Simulation summary

Q: What does r²SCAN+D3(BJ)+SOC give for a Ta-on-Nb substitution (Ta$_\text{Nb}$) in NbMoS$_4$ [P$\bar{6}$m2] (doped at 1 in 4, biaxially strained by +3% in the (0001) plane)?
A: The density of electronic states g(E) within roughly 0.4 eV on either side of the Fermi level is 0.310 states/eV per atom.

Task: estimate the GGA-PBEsol result for Ga substituting for Sn (next to 4 C) in Sn3C2Ge [P63mc] (5.56% Ga).
Answer: density of electronic states g(E) within roughly 0.4 eV on either side of the Fermi level 0.210 states/eV per atom

Task: estimate the GGA-PBEsol result for Cl substituting for O in CdZnO2 [R-3m] (7.14% Cl).
Answer: density of electronic states g(E) within roughly 0.4 eV on either side of the Fermi level 0.041 states/eV per atom

Q: What does r²SCAN give for In substituting for Pd in Pt2Pd2GeSn [Pmmm] (12.5% In)?
A: The density of electronic states g(E) within roughly 0.4 eV on either side of the Fermi level is 0.304 states/eV per atom.

Q: What does GGA-PBE give for a Cu-on-Zn substitution (Cu$_\text{Zn}$) in YPtZn [I4mm] (11.1% Cu-doped)?
A: The density of electronic states g(E) within roughly 0.4 eV on either side of the Fermi level is 0.392 states/eV per atom.

Task: estimate the PW91 result for osmium (Os) [P6$_3$/mmc] (remark: doubtful).
Answer: density of electronic states g(E) within roughly 0.4 eV on either side of the Fermi level 0.567 states/eV per atom

Q: What does r²SCAN give for a neutral Co-on-Ni antisite defect (Co$_\text{Ni}$) in Co$_2$NiSi$_6$ [Immm] (supercell size: 36 atoms)?
A: The density of electronic states g(E) within roughly 0.4 eV on either side of the Fermi level is 0.250 states/eV per atom.

Task: estimate the LAK result for Ge substituting for Al (next to 3 N) in In3Al3N4P2 [P3m1] (16.7% Ge).
Answer: density of electronic states g(E) within roughly 0.4 eV on either side of the Fermi level 0.088 states/eV per atom

Task: estimate the GGA-PBEsol result for a P-on-C substitution (P$_\text{C}$) (3-fold site) in MoSiC$_2$ [P6$_3$mc] (6.25% P-doped).
Answer: density of electronic states g(E) within roughly 0.4 eV on either side of the Fermi level 0.459 states/eV per atom

Q: What does r²SCAN give for Cu2TlTe2 [I4/mmm]?
A: The density of electronic states g(E) within roughly 0.4 eV on either side of the Fermi level is 0.365 states/eV per atom.

Q: What does DFT-LDA give for Hf$_6$CN$_5$ [C2/m]?
A: The density of electronic states g(E) within roughly 0.4 eV on either side of the Fermi level is 0.264 states/eV per atom.

Task: estimate the GGA-PBE result for Ni$_3$RuSi$_8$ [Pm$\bar{3}$m].
Answer: density of electronic states g(E) within roughly 0.4 eV on either side of the Fermi level 0.247 states/eV per atom

Q: What does GGA-PBEsol give for a neutral vacant Se site (Va$_\text{Se}$) (4-fold site) in lacunar spinel GaNb$_4$Se$_8$ (supercell size: 26 atoms) (remark: doubtful)?
A: The density of electronic states g(E) within roughly 0.4 eV on either side of the Fermi level is 0.429 states/eV per atom.

Q: What does r²SCAN give for a neutral H interstitial defect (H$_\text{i}$) in Nb$_2$CN [P3m1] (supercell size: 36 atoms)?
A: The density of electronic states g(E) within roughly 0.4 eV on either side of the Fermi level is 0.526 states/eV per atom.

Task: estimate the PW91 result for a Pb-on-Ta substitution (Pb$_\text{Ta}$) (site 3 of 3) in TiTa$_3$NbC$_5$ [R3m] (11.1% Pb-doped).
Answer: density of electronic states g(E) within roughly 0.4 eV on either side of the Fermi level 0.316 states/eV per atom

Task: estimate the GGA-PBE result for Li$_3$TlSe$_3$ [Pm$\bar{3}$m] (remark: doubtful).
Answer: density of electronic states g(E) within roughly 0.4 eV on either side of the Fermi level 0.253 states/eV per atom

Task: estimate the optB86b-vdW result for TaMo [R$\bar{3}$m].
Answer: density of electronic states g(E) within roughly 0.4 eV on either side of the Fermi level 0.775 states/eV per atom

Task: estimate the AM05 result for an In-on-Al substitution (In$_\text{Al}$) (next to 8 Al, 2 Ti and 2 W) in TiWAl$_6$ [C2/m] (1 in every 18 substituted).
Answer: density of electronic states g(E) within roughly 0.4 eV on either side of the Fermi level 0.322 states/eV per atom

Task: estimate the DFT-LDA result for molybdenum phosphide (MoP) [Amm2] (ε$_{biaxial}$ = +2%, strain plane (10$\bar{1}$0)).
Answer: density of electronic states g(E) within roughly 0.4 eV on either side of the Fermi level 0.417 states/eV per atom

Q: What does GGA-PBEsol give for a Sb-on-Ti substitution (Sb$_\text{Ti}$) in Ba$_2$NbTiO$_6$ [P4/mmm] (1 in every 4 substituted)?
A: The density of electronic states g(E) within roughly 0.4 eV on either side of the Fermi level is 0.165 states/eV per atom.

Task: estimate the r²SCAN+D3(BJ)-ATM result for D03 Cu$_3$Al.
Answer: density of electronic states g(E) within roughly 0.4 eV on either side of the Fermi level 0.262 states/eV per atom

Q: What does WC give for a Se-on-Bi substitution (Se$_\text{Bi}$) in zinc-blende gallium bismuthide (12.5% Se-doped)?
A: The density of electronic states g(E) within roughly 0.4 eV on either side of the Fermi level is 0.182 states/eV per atom.

Task: estimate the DFT-LDA result for fcc silver.
Answer: density of electronic states g(E) within roughly 0.4 eV on either side of the Fermi level 0.270 states/eV per atom, arithmetic mean of the Voigt and Reuss shear moduli 38.97 GPa, Hill-averaged Young's modulus 106.9 GPa, second-order elastic constant C$_{11}$ 166.5 GPa, second-order elastic constant C$_{12}$ 125.1 GPa and second-order elastic constant C$_{44}$ 59.44 GPa
Experimentally, it has a shear modulus of 29 GPa (fcc), a Young's modulus of 80 GPa (bulk), a C11 of 124 GPa (single crystal, 300 K), a C12 of 93.4 GPa (single crystal, 293 K) and a C44 of 44.3 GPa (single crystal, 293 K, ultrasonic).

Task: estimate the DFT-LDA result for BaGe$_3$ [P6$_3$/mmc].
Answer: density of electronic states g(E) within roughly 0.4 eV on either side of the Fermi level 0.317 states/eV per atom